Computed values

- fluorosilicate glass (SiOF) with 7% F (modelled as Si36F8O68), one NH3 molecule, at one cell's bottleneck, centred 2.37 Å from the nearest atom of the undisturbed glass, closest contact H to F 1.89 Å: r2SCAN+rVV10 (remark: the glass is a bond-switching model) hop distance over the barrier 2.8 Å, maximum net displacement of a glass atom in the jump over the barrier 0.5 Å, activation energy for that single hop out of the shallower well (coarser computational settings) 0.40 eV, diffusion barrier of that individual hop from its more stable site, with coarser settings 0.56 eV
- amorphous SiO2 of low density, one H2O molecule, at one cell's bottleneck, in a ring of 7 Si and 7 O atoms, centred 2.38 Å from the nearest atom of the undisturbed glass, closest contact H to O 1.89 Å: r2SCAN+rVV10 (remark: the glass is a bond-switching model; one of the path's saddles is unconfirmed, so the barrier may be too low; a lower path may be missing) hop distance over the barrier 4.2 Å, maximum net displacement of a glass atom in the jump over the barrier 0.5 Å, activation energy for that single hop out of the shallower well (coarser computational settings) 0.29 eV, diffusion barrier of that individual hop from its more stable site, with coarser settings 0.37 eV
- sp²-bonded a-BN, one Kr atom, at one cell's bottleneck, in a ring of 7 B and 7 N atoms, centred 0.92 Å from the nearest atom of the undisturbed glass, closest contact Kr to B 1.93 Å: r2SCAN+rVV10 (remark: the glass is a bond-switching model; bonds of the glass change) hop distance over the barrier 5.8 Å, maximum net displacement of a glass atom in the jump over the barrier 0.2 Å, activation energy for that single hop out of the shallower well (coarser computational settings) 3.30 eV, diffusion barrier of that individual hop from its more stable site, with coarser settings 3.72 eV
- BPSG with an atomic ratio B:P:Si = 3:2:14 (modeled as Si28B6P4O75), one NO molecule, at one cell's bottleneck, in a ring of 5 Si, 3 B, 2 P and 10 O atoms, centred 1.93 Å from the nearest atom of the undisturbed glass, closest contact N to O 2.33 Å: r2SCAN+rVV10 (remark: the glass is a bond-switching model; the search can miss sites where the gas takes an electron or reacts) hop distance over the barrier 2.9 Å, maximum net displacement of a glass atom in the jump over the barrier 0.9 Å, activation energy for that single hop out of the shallower well (coarser computational settings) 0.39 eV, diffusion barrier of that individual hop from its more stable site, with coarser settings 0.41 eV
- amorphous porous organosilicate (SiCOH) with a 2:3 molar ratio of methyl groups to silicon (Si27C18O45H54 structural model), one H2O molecule, at one cell's bottleneck, centred 2.4 Å from the nearest atom of the undisturbed glass, closest contact H to H 2.32 Å: r2SCAN+rVV10 (remark: the glass is a bond-switching model; one of the path's saddles is unconfirmed, so the barrier may be too low; a lower path may be missing) hop distance over the barrier 1.3 Å, maximum net displacement of a glass atom in the jump over the barrier 0.4 Å, activation energy for that single hop out of the shallower well (coarser computational settings) 0.01 eV, diffusion barrier of that individual hop from its more stable site, with coarser settings 0.05 eV
- a-SiN:H with 20 at.% H (Si44N62H26 model), one NO molecule, at one cell's bottleneck, in a ring of 9 Si and 9 N atoms, centred 1.69 Å from the nearest atom of the undisturbed glass, closest contact O to H 1.93 Å: r2SCAN+rVV10 (remark: the glass is a bond-switching model; the search can miss sites where the gas takes an electron or reacts; for the intact gas, which may also react with the glass) hop distance over the barrier 1.8 Å, maximum net displacement of a glass atom in the jump over the barrier 0.6 Å, activation energy for that single hop out of the shallower well (coarser computational settings) 0.04 eV, diffusion barrier of that individual hop from its more stable site, with coarser settings 0.11 eV
- amorphous-phase Al2SiO5, one N2 molecule, at one cell's bottleneck, in a ring of 3 Al, 3 Si and 6 O atoms, centred 1.95 Å from the nearest atom of the undisturbed glass, closest contact N to O 2.25 Å: r2SCAN+rVV10 (remark: a learned potential made the glass; bonds of the glass change; the top is approximate, as no saddle converged) hop distance over the barrier 7.4 Å, maximum net displacement of a glass atom in the jump over the barrier 1.1 Å, activation energy for that single hop out of the shallower well (coarser computational settings) 1.71 eV, diffusion barrier of that individual hop from its more stable site, with coarser settings 2.18 eV
- a-SiBCN (8 at.% H, Si28B24N54C8H10 supercell), one H2 molecule, at one cell's bottleneck, in a ring of 3 Si, 4 B, 1 C and 6 N atoms, centred 1.54 Å from the nearest atom of the undisturbed glass, closest contact H to H 1.79 Å: r2SCAN+rVV10 (remark: the glass is a bond-switching model; for the intact gas, which may also react with the glass) hop distance over the barrier 9.8 Å, maximum net displacement of a glass atom in the jump over the barrier 0.0 Å, activation energy for that single hop out of the shallower well (coarser computational settings) 0.77 eV, diffusion barrier of that individual hop from its more stable site, with coarser settings 0.78 eV
- C96H54 model of a-C:H at 36 at% H, one NH3 molecule, at one cell's bottleneck, in a ring of 17 C atoms, centred 1.54 Å from the nearest atom of the undisturbed glass, closest contact H to H 1.67 Å: r2SCAN+rVV10 (remark: the glass is a bond-switching model; for the intact gas, which may also react with the glass) hop distance over the barrier 4.8 Å, maximum net displacement of a glass atom in the jump over the barrier 0.9 Å, activation energy for that single hop out of the shallower well (coarser computational settings) 1.29 eV, diffusion barrier of that individual hop from its more stable site, with coarser settings 1.60 eV
- amorphous SiOCN with 11% H (modelled as Si40O40N18C10H14), one HCl molecule, at one cell's bottleneck, in a ring of 9 Si, 2 C, 4 N and 3 O atoms, centred 1.8 Å from the nearest atom of the undisturbed glass, closest contact H to H 1.91 Å: r2SCAN+rVV10 (remark: the glass is a bond-switching model; for the intact gas, which may also react with the glass) hop distance over the barrier 4.5 Å, maximum net displacement of a glass atom in the jump over the barrier 1.6 Å, activation energy for that single hop out of the shallower well (coarser computational settings) 0.23 eV, diffusion barrier of that individual hop from its more stable site, with coarser settings 1.37 eV
- hydrogenated amorphous silicon carbonitride (SiCN:H) with 39% H (modelled as Si36N22C28H54), one HF molecule, at one cell's bottleneck, centred 2.38 Å from the nearest atom of the undisturbed glass, closest contact H to H 1.96 Å: r2SCAN+rVV10 (remark: the glass is a bond-switching model; for the intact gas, which may also react with the glass; the barrier is only a lower bound for its path; the top is approximate, as no saddle converged) hop distance over the barrier 0.8 Å, maximum net displacement of a glass atom in the jump over the barrier 0.3 Å, activation energy for that single hop out of the shallower well (coarser computational settings) 0.00 eV, diffusion barrier of that individual hop from its more stable site, with coarser settings 0.08 eV
- phosphosilicate glass (P/Si molar ratio 0.125, simulated as Si32P4O74), one H2 molecule, at one cell's bottleneck, in a ring of 9 Si, 1 P and 10 O atoms, centred 2.13 Å from the nearest atom of the undisturbed glass, closest contact H to O 2.35 Å: r2SCAN+rVV10 (remark: the glass is a bond-switching model) hop distance over the barrier 3.8 Å, maximum net displacement of a glass atom in the jump over the barrier 0.1 Å, activation energy for that single hop out of the shallower well (coarser computational settings) 0.22 eV, diffusion barrier of that individual hop from its more stable site, with coarser settings 0.39 eV
- low-k organosilicate glass (SiCOH) with a 1:1 CH3:Si ratio (Si22C22O33H66 supercell), one Ne atom, at one cell's bottleneck, centred 1.56 Å from the nearest atom of the undisturbed glass, closest contact Ne to H 2.48 Å: r2SCAN+rVV10 (remark: the glass is a bond-switching model) hop distance over the barrier 5.0 Å, maximum net displacement of a glass atom in the jump over the barrier 0.5 Å, activation energy for that single hop out of the shallower well (coarser computational settings) 0.12 eV, diffusion barrier of that individual hop from its more stable site, with coarser settings 0.15 eV
- amorphous Si2N2O, one Ne atom, at one cell's bottleneck, in a ring of 7 Si, 6 N and 1 O atoms, centred 1.86 Å from the nearest atom of the undisturbed glass, closest contact Ne to O 2.14 Å: r2SCAN+rVV10 (remark: a learned potential made the glass) hop distance over the barrier 2.5 Å, maximum net displacement of a glass atom in the jump over the barrier 0.1 Å, activation energy for that single hop out of the shallower well (coarser computational settings) 0.39 eV, diffusion barrier of that individual hop from its more stable site, with coarser settings 1.20 eV
- amorphous-phase Ga2O3, one H2 molecule, at one cell's bottleneck, in a ring of 4 Ga and 4 O atoms, centred 1.98 Å from the nearest atom of the undisturbed glass, closest contact H to O 1.89 Å: r2SCAN+rVV10 (remark: a learned potential made the glass; for the intact gas, which may also react with the glass) hop distance over the barrier 4.3 Å, maximum net displacement of a glass atom in the jump over the barrier 0.5 Å, activation energy for that single hop out of the shallower well (coarser computational settings) 0.65 eV, diffusion barrier of that individual hop from its more stable site, with coarser settings 0.96 eV
- a-SiO2 (1 OH per 6 Si, Si36O75H6 supercell), one H2 molecule, at one cell's bottleneck, in a ring of 10 Si and 10 O atoms, centred 1.65 Å from the nearest atom of the undisturbed glass, closest contact H to H 2.01 Å: r2SCAN+rVV10 (remark: the glass is a bond-switching model) hop distance over the barrier 5.0 Å, maximum net displacement of a glass atom in the jump over the barrier 0.6 Å, activation energy for that single hop out of the shallower well (coarser computational settings) 0.06 eV, diffusion barrier of that individual hop from its more stable site, with coarser settings 0.55 eV